gaseous InMeF2, name: difluoro(methyl)indium; G0W0@ωB97X-D3(BJ)//ωB97X-D3(BJ) (remark: not checked against measurements); binding energy of occupied level 2 (counted from the highest, with levels of like energy grouped): 13.3 eV; binding energy of occupied level 3 (counted from the highest, with levels of like energy grouped): 13.7 eV; binding energy of occupied level 4 (counted from the highest, with levels of like energy grouped): 15.3 eV; binding energy of occupied level 5 (counted from the highest, with levels of like energy grouped): 15.5 eV; binding energy of occupied level 6 (counted from the highest, with levels of like energy grouped): 23.1 eV; binding energy of occupied level 7 (counted from the highest, with levels of like energy grouped): 25.6 eV
gaseous InH3(NCMe), name: (acetonitrile)trihydridoindium; G0W0@ωB97X-D3(BJ)//ωB97X-D3(BJ) (remark: not checked against measurements); binding energy of occupied level 2 (counted from the highest, with levels of like energy grouped): 12.6 eV; binding energy of occupied level 3 (counted from the highest, with levels of like energy grouped): 13.8 eV; binding energy of occupied level 4 (counted from the highest, with levels of like energy grouped): 15.9 eV; binding energy of occupied level 5 (counted from the highest, with levels of like energy grouped): 17.2 eV; binding energy of occupied level 6 (counted from the highest, with levels of like energy grouped): 18.5 eV; binding energy of occupied level 7 (counted from the highest, with levels of like energy grouped): 23.3 eV
gaseous InPhCl2, name: dichloro(phenyl)indium; G0W0@ωB97X-D3(BJ)//ωB97X-D3(BJ) (remark: not checked against measurements); binding energy of occupied level 2 (counted from the highest, with levels of like energy grouped): 10.6 eV; binding energy of occupied level 3 (counted from the highest, with levels of like energy grouped): 11.4 eV; binding energy of occupied level 4 (counted from the highest, with levels of like energy grouped): 11.8 eV; binding energy of occupied level 5 (counted from the highest, with levels of like energy grouped): 11.9 eV; binding energy of occupied level 6 (counted from the highest, with levels of like energy grouped): 12.3 eV; binding energy of occupied level 7 (counted from the highest, with levels of like energy grouped): 12.7 eV
gaseous SbCl2(NHMe), name: dichloro(methylamido)antimony; G0W0@ωB97X-D3(BJ)//ωB97X-D3(BJ) (remark: not checked against measurements); binding energy of occupied level 2 (counted from the highest, with levels of like energy grouped): 10.3 eV; binding energy of occupied level 3 (counted from the highest, with levels of like energy grouped): 11.3 eV; binding energy of occupied level 4 (counted from the highest, with levels of like energy grouped): 11.7 eV; binding energy of occupied level 5 (counted from the highest, with levels of like energy grouped): 12.4 eV; binding energy of occupied level 6 (counted from the highest, with levels of like energy grouped): 13.2 eV; binding energy of occupied level 7 (counted from the highest, with levels of like energy grouped): 13.4 eV
gaseous ZnMe2(NCMe), name: (acetonitrile)dimethylzinc; G0W0@ωB97X-D3(BJ)//ωB97X-D3(BJ) (remark: not checked against measurements); binding energy of occupied level 2 (counted from the highest, with levels of like energy grouped): 10.1 eV; binding energy of occupied level 3 (counted from the highest, with levels of like energy grouped): 12.5 eV; binding energy of occupied level 4 (counted from the highest, with levels of like energy grouped): 12.8 eV; binding energy of occupied level 5 (counted from the highest, with levels of like energy grouped): 13.1 eV; binding energy of occupied level 6 (counted from the highest, with levels of like energy grouped): 13.2 eV; binding energy of occupied level 7 (counted from the highest, with levels of like energy grouped): 14.4 eV
gaseous In(OAc)3, name: tris(acetato)indium; G0W0@ωB97X-D3(BJ)//ωB97X-D3(BJ) (remark: not checked against measurements); binding energy of occupied level 2 (counted from the highest, with levels of like energy grouped): 11.5 eV; binding energy of occupied level 3 (counted from the highest, with levels of like energy grouped): 11.8 eV; binding energy of occupied level 4 (counted from the highest, with levels of like energy grouped): 13.7 eV; binding energy of occupied level 5 (counted from the highest, with levels of like energy grouped): 14.0 eV; binding energy of occupied level 6 (counted from the highest, with levels of like energy grouped): 14.6 eV; binding energy of occupied level 7 (counted from the highest, with levels of like energy grouped): 14.7 eV
gaseous AlCl3(C2H4), name: trichloro(ethylene)aluminium; G0W0@ωB97X-D3(BJ)//ωB97X-D3(BJ) (remark: not checked against measurements); binding energy of occupied level 2 (counted from the highest, with levels of like energy grouped): 11.6 eV; binding energy of occupied level 3 (counted from the highest, with levels of like energy grouped): 11.9 eV; binding energy of occupied level 4 (counted from the highest, with levels of like energy grouped): 12.2 eV; binding energy of occupied level 5 (counted from the highest, with levels of like energy grouped): 13.4 eV; binding energy of occupied level 6 (counted from the highest, with levels of like energy grouped): 14.7 eV; binding energy of occupied level 7 (counted from the highest, with levels of like energy grouped): 15.5 eV
gaseous AlBr2I, name: dibromoiodoaluminium; G0W0@ωB97X-D3(BJ)//ωB97X-D3(BJ) (remark: not checked against measurements); binding energy of occupied level 2 (counted from the highest, with levels of like energy grouped): 10.6 eV; binding energy of occupied level 3 (counted from the highest, with levels of like energy grouped): 11.3 eV; binding energy of occupied level 4 (counted from the highest, with levels of like energy grouped): 11.9 eV; binding energy of occupied level 5 (counted from the highest, with levels of like energy grouped): 12.5 eV; binding energy of occupied level 6 (counted from the highest, with levels of like energy grouped): 12.9 eV; binding energy of occupied level 7 (counted from the highest, with levels of like energy grouped): 14.9 eV
gaseous Al(OMe), name: methoxoaluminium; G0W0@ωB97X-D3(BJ)//ωB97X-D3(BJ) (remark: not checked against measurements); binding energy of occupied level 2 (counted from the highest, with levels of like energy grouped): 11.0 eV; binding energy of occupied level 3 (counted from the highest, with levels of like energy grouped): 15.6 eV; binding energy of occupied level 4 (counted from the highest, with levels of like energy grouped): 16.4 eV; binding energy of occupied level 5 (counted from the highest, with levels of like energy grouped): 22.5 eV; binding energy of occupied level 6 (counted from the highest, with levels of like energy grouped): 30.5 eV
gaseous Ga(NEt2), name: (diethylamido)gallium; G0W0@ωB97X-D3(BJ)//ωB97X-D3(BJ) (remark: not checked against measurements); binding energy of occupied level 2 (counted from the highest, with levels of like energy grouped): 8.4 eV; binding energy of occupied level 3 (counted from the highest, with levels of like energy grouped): 12.1 eV; binding energy of occupied level 4 (counted from the highest, with levels of like energy grouped): 12.5 eV; binding energy of occupied level 5 (counted from the highest, with levels of like energy grouped): 13.2 eV; binding energy of occupied level 6 (counted from the highest, with levels of like energy grouped): 14.0 eV; binding energy of occupied level 7 (counted from the highest, with levels of like energy grouped): 14.8 eV
gaseous InH2(iPr), name: dihydrido(isopropyl)indium; G0W0@ωB97X-D3(BJ)//ωB97X-D3(BJ) (remark: not checked against measurements); binding energy of occupied level 2 (counted from the highest, with levels of like energy grouped): 10.3 eV; binding energy of occupied level 3 (counted from the highest, with levels of like energy grouped): 12.1 eV; binding energy of occupied level 4 (counted from the highest, with levels of like energy grouped): 12.2 eV; binding energy of occupied level 5 (counted from the highest, with levels of like energy grouped): 13.5 eV; binding energy of occupied level 6 (counted from the highest, with levels of like energy grouped): 13.7 eV; binding energy of occupied level 7 (counted from the highest, with levels of like energy grouped): 14.1 eV
gaseous GaCl, name: gallium monochloride; G0W0@ωB97X-D3(BJ)//ωB97X-D3(BJ) (remark: not checked against measurements); binding energy of occupied level 2 (counted from the highest, with levels of like energy grouped): 11.4 eV; binding energy of occupied level 3 (counted from the highest, with levels of like energy grouped): 14.2 eV; binding energy of occupied level 4 (counted from the highest, with levels of like energy grouped): 24.2 eV; binding energy of occupied level 5 (counted from the highest, with levels of like energy grouped): 26.7 eV; binding energy of occupied level 6 (counted from the highest, with levels of like energy grouped): 27.1 eV